- Au$_4$Ag intermetallic [C2/m, monoclinic]: EAM (force field) atomic volume 16.9 Å³/atom